Computed values

B3LYP-D4/C-PCM gives the TS1 structure on the aqueous-phase pathway for Si–Ge scission of Si(OH)<sub>3</sub>-Ge(SiH<sub>3</sub>)<sub>3</sub> (a molecular model of SiGe) by the HF<sub>2</sub>⁻ anion (3 further explicit waters, etchant at 1 mol/L, associative path; at this point: Si-F forms and H transfer) a Si-Ge distance (bond to the leaving group) of 2.384 Å, a magnitude of the imaginary frequency of 165 cm-1, a Si-F distance (forming bond) of 2.216 Å and an angle between the forming bond and the bond to the leaving group of 80 degrees.
B3LYP-D4/C-PCM predicts that the third transition state for cleavage of the Si–Ge bond in the SiGe cluster model Si(GeH<sub>3</sub>)(OH)<sub>2</sub>-GeH<sub>3</sub> by OH⁻ in aqueous solution (1 further explicit water, etchant at 1 mol/L, associative path; at this point: H transfer) has a Si-Ge distance (bond to the leaving group) of 4.152 Å and a magnitude of the imaginary frequency of 1381 cm-1.